Calculated properties

- Ca3Hg2AsP3 (space group #8): HSE enthalpy of formation -0.75 eV/atom
- MoPt5Cu4 (space group #123), (110)-oriented surface, thickness t = 5.8 Å: HSE (remark: doubtful: it includes the strain energy of another functional's geometry) surface formation energy 2.08 J m-2
- BeNaAgSiSe4 (space group I-4): PET-OMat-S (machine-learned potential) enthalpy of formation -0.60 eV/atom
- ZrPtPd2 (space group #123), substitutional Hf impurity at the Zr site, 1 out of 8: HSE (remark: doubtful: the average over energy may be far from the value at the Fermi level itself, and can even change the other way) near-Fermi-level density of states (DOS, window half-width ≈ 0.4 eV) 0.321 states/eV per atom
- HfMoAs (space group #157), neutral Mo vacancy, cell size N_atoms = 27: GGA-PBEsol near-Fermi-level density of states (DOS, window half-width ≈ 0.4 eV) 0.498 states/eV per atom
- LaBiTe (space group #62): HSE theoretical largest gap near EF 0.481 eV, theoretical HOMO-LUMO energy gap ΔEHL 0.481 eV
- Ta2W3Mo4 (space group #164), (11-20)-oriented surface, thickness t = 4.5 Å: r²SCAN near-Fermi-level density of states (DOS, window half-width ≈ 0.2 eV) 0.823 states/eV per atom
- TaAl7 (space group #225), substitutional Pb impurity at the Al site (next to 10 Al and 2 Ta), 1 out of 56: BEEF-vdW near-Fermi-level density of states (DOS, window half-width ≈ 0.4 eV) 0.598 states/eV per atom
- MnNiSn (space group P63/mmc), (11-20) surface, 8.6 Å film: r²SCAN+rVV10 magnetic moment 1.41 μB/atom
- Pt3Au2Cu4 (space group C2/m), (100) surface, 8.0 Å film: EAM (force field) surface formation energy 2.09 J m-2
- ScHfTaO6 (space group P42nm), neutral Sc vacancy, 36-atom cell, from the pure elements: MACE-MPA-0 (machine-learned potential) ΔEf 12.83 eV
- MgHgZn2Se4 (space group #121), substitutional Cu impurity at the Zn site, 1 out of 8: r²SCAN (remark: doubtful) M_tot per cell 0.393 μ_B, largest local magnetic moment (spin contribution) 0.145 μ_B
- Ga4PAs3 (space group #115), substitutional Ge impurity at the P site, 1 out of 4: r²SCAN+D3(BJ) ΔE_sub 1.59 eV
- Ba3Pd2Zn4 (space group #12): PET-OMat-S (machine-learned potential) minimum optical phonon frequency ω_min at the Γ point (imaginary modes negative) 40.59 cm^-1
- ZrTa2AlC2 (space group #194): r²SCAN lattice parameter along the a axis 3.164 Å, cell parameter along the c axis 19.27 Å
- Mn3Fe4Co (space group #12): GGA-PBEsol near-Fermi-level density of states (DOS, window half-width ≈ 0.4 eV) 1.213 states/eV per atom, near-EF spin polarization 33.98 %, largest local magnetic moment (spin contribution) 2.338 μ_B
- BeZnS2, thin (11-20)-oriented layer, parent-cubic {110} orientation, with a thickness of about 7 Å: DFT-LDA theoretical lowest direct band-gap energy E_dir 3.275 eV
- RuIr3 (space group P63/mmc), (10-10) surface, 9.4 Å film: r²SCAN mean nearest-neighbor separation 2.635 Å, separation of the film's two opposite outermost atomic planes 7.546 Å, shortest interatomic distance d_min 2.610 Å
- Zr2Nb2C3 (space group #160), neutral Nb vacancy (3-fold site), relative to the pure elements, supercell of 28 atoms: GGA-PBEsol ΔEf 3.82 eV
- Pt2CuZn (space group #139): GGA-PBEsol compression modulus 214 GPa
- Ru2Co2CuAl5 (space group P4/mmm), (110) surface, 6.3 Å film: MACE-MPA-0 (machine-learned potential) surface formation energy 1.89 J m-2
- MgMoF5 (space group #15), neutral Mg vacancy, cell size N_atoms = 28: RS-DDH (remark: not the ground state) M_tot per cell 10 μ_B, largest local magnetic moment (spin contribution) 2.584 μ_B
- HfRuCoAl (space group #216), (110)-oriented surface, thickness t = 8.6 Å: HSE near-Fermi-level density of states (DOS, window half-width ≈ 0.2 eV) 0.320 states/eV per atom
- UBC (uranium borocarbide) (space group #63), (100)-oriented surface, thickness t = 7.2 Å: HSE (remark: doubtful: it includes the strain energy of another functional's geometry) surface formation energy 2.89 J m-2
- Ti4AlSiC2 (space group #187), (11-20)-oriented surface, thickness t = 7.6 Å: HSE12 (remark: doubtful: it includes the strain energy of another functional's geometry) surface formation energy 2.68 J m-2
- MgMnPd6 (space group #107), (100)-oriented surface, thickness t = 5.8 Å: HSE near-Fermi-level density of states (DOS, window half-width ≈ 0.2 eV) 0.272 states/eV per atom, near-EF spin polarization -2.15 %, largest local magnetic moment (spin contribution) 4.500 μ_B
- MgB2F8 (space group #12), neutral B vacancy, relative to the pure elements, supercell of 33 atoms: SevenNet-l3i5+D3(BJ) (machine-learned potential) ΔEf 13.55 eV
- Ba2CaTcO6 (space group #87): HSE near-Fermi-level density of states (DOS, window half-width ≈ 0.4 eV) 0.469 states/eV per atom
- Mg2Cd3S5 (space group #119), (100)-oriented surface, thickness t = 4.1 Å: HSE12s theoretical lowest direct band-gap energy E_dir 3.517 eV
- BaAs3 (space group P21/c), (010) surface, 15.7 Å film: r²SCAN mean nearest-neighbor separation 2.654 Å, separation of the film's two opposite outermost atomic planes 15.70 Å, shortest interatomic distance d_min 2.377 Å
- PdGeS3 (space group #36), freestanding sheet, 2-layer: r²SCAN+rVV10 ionization potential (IP) 5.70 eV
- SrAgP (space group #194), (11-20)-oriented surface, thickness t = 6.5 Å: HSE EA 3.63 eV